{"compound": "4H-SiC", "space_group": "P63mc", "system": "Zn on Si's site, 4H polytype, hexagonal (h) Si site, neutral, 2 unpaired electrons", "method": "HSE06", "remark": "rough, as its electronic state depends on the k-points", "Zn–C interatomic distance (2 closest C neighbours) [Å]": 2.01, "radial force constant k_r between Zn and each of its 2 nearest C neighbours [eV/Å²]": 4.8, "3rd shortest Zn–C interatomic distance [Å]": 2.05, "Zn–C bond-stretching force constant k (3rd closest C atom) [eV/Å²]": 4.8, "d(Zn–C) for the 4th nearest C atom [Å]": 2.11, "spring constant along the line from zinc to the 4th closest carbon atom [eV/Å²]": 2.0}